Simulation summary

Conduction electrons in rhombohedral K3Ag3As2 [No. 166] was studied in HSE06 + spin-orbit coupling, where its thermopower S with 1e+18 carriers/cm³ at 900 K equals -594 μV K⁻¹, its thermopower S with 1e+19 carriers/cm³ at 900 K equals -398 μV K⁻¹, its thermopower S with 1e+20 carriers/cm³ at 900 K equals -225 μV K⁻¹ and its thermopower S with 1e+21 carriers/cm³ at 900 K equals -97 μV K⁻¹.
Within r2SCAN + spin-orbit coupling, holes in the valence band of monoclinic KLa2NbO6 [No. 12] (remark: The holes are so heavy that they may hop rather than move in bands, which the calculation assumes) is found to have a thermopower S with 1e+18 carriers/cm³ at 900 K of 846 μV K⁻¹, a thermopower S with 1e+19 carriers/cm³ at 900 K of 648 μV K⁻¹, a thermopower S with 1e+20 carriers/cm³ at 900 K of 449 μV K⁻¹ and a thermopower S with 1e+21 carriers/cm³ at 900 K of 250 μV K⁻¹.